SevenNet-l3i5 (machine-learned potential) predicts that a neutral missing Hf atom in tetragonal HfCuAl₂ [P4/mmm] (32-atom cell, from the pure elements) has an E_f of 2.0 eV.
r2SCAN+rVV10 predicts that a neutral S-on-Te antisite (site 1 of 2) in Pd2Te2SeS [P21] (24-atom cell, from the pure elements) has an E_f of -0.4 eV.
DFT-PBEsol predicts that a neutral missing Sc atom (site 1 of 3) in monoclinic MgSc₆HfN₈ [C2/m] (48-atom cell, from the pure elements) has an E_f of 9.3 eV.
PET-OMat-S+D3(BJ) (machine-learned potential) predicts that a neutral P vacancy (site 4 of 6) in Ga7AlP8 [Pm] (32-atom cell, from the pure elements) has an E_f of 3.4 eV.